Formula & Symmetry & System & Functional & Result \\
\hline
Ba$_{7}$SrTa$_{32}$O$_{88}$ & P312 & - & HSE06 & calculated band gap 5.0 eV \\
YbAgAl2 & R-3m, rhombohedral & (01-12) slab & r2SCAN & adsorption energy of whole CH4 in r2SCAN -0.31 eV \\
HoRh$_{2}$Si$_{2}$ & I4/mmm & - & r2SCAN & formation energy -1.2 eV per atom \\
CsCuPtSe5 & P21/m & - & r²SCAN+rVV10 & density 6.20 g/cm³; energy above competing phases 53 meV/atom; cohesive energy 3.56 eV/atom \\
GeSi$_{7}$ & P$\bar{4}$3m & F interstitial defect & r2SCAN & volume that one added F atom takes up 11.3 Å³; change of the cell's net moment with one F atom added 0.00 μB \\
LaAsS & Pnma & - & G0W0 with spin-orbit coupling & calculated band gap 0.7 eV \\
Na$_{2}$UTiO$_{6}$ & P2$_{1}$/c & - & r2SCAN & volume 12 Å³ per atom \\
BiSnO$_{2}$Br & I4mm & scheme: MBD-FI, parts: layers & HSE06+MBD-FI (on r²SCAN+rVV10's structures) & exfoliation energy in HSE06+MBD-FI 18.1 meV/Å² \\
MgOsO4 & Cmmm & - & r2SCAN & Debye mean of the sound speeds 3.80 km/s; highest sound speed in any direction 7.50 km/s; lowest sound speed in any direction 2.35 km/s; acoustic impedance of a polycrystal 44.9 MRayl; least lattice thermal conductivity at 300 K by Cahill's model 1.25 W/(m K) \\
Nb3O & R-3c & - & r²SCAN+rVV10 & volume 15 Å³ per atom \\
magnesium hafnate & R$\bar{3}$ & - & r²SCAN+rVV10 & formation energy -3.5 eV per atom \\
LaRh$_{2}$Al$_{2}$ & P4/nmm & - & r2SCAN & bulk modulus 119 GPa \\